Calculated properties

Formula; Theory; Equilibrium interface separation d_eq [angstrom]
Ag(001) bonded to In₂O₃(0001) (corundum type); r2SCAN+rVV10; 2.11
Sr(111) on La2O3(0001) (A-type sesquioxide structure); r2SCAN+rVV10; 2.39
TiAl(101) on CoO-ended PtCoO2(01−11) (delafossite structure); r2SCAN+rVV10; 1.14
Pt(111) on TiO2(101) (rutile structure); r2SCAN+rVV10; 1.97
Ca(001) bonded to rock salt-structured ScN(001); r2SCAN+rVV10; 2.44
Al(001) bonded to ζ-Fe2N-structured Mo₂C(111); r2SCAN+rVV10; 1.06
Os(0001) bonded to lithium niobate-structured LiNbO₃(11−20); r2SCAN+rVV10; 1.63
Rh(111) bonded to rhenium trioxide-structured ReO₃(110); r2SCAN+rVV10; 1.72
CuPd(110) bonded to β-NaFeO2-structured LiGaO₂(100); r2SCAN+rVV10; 2.04
Au(001) bonded to X1 oxyorthosilicate-structured La₂SiO₅(−101); r2SCAN+rVV10; 2.02
Pd(111) bonded to fluorite-structured CdF₂(111); r2SCAN+rVV10; 2.29
TiN(001) bonded to HfO₂(101) (tetragonal zirconia type); r2SCAN+rVV10; 1.98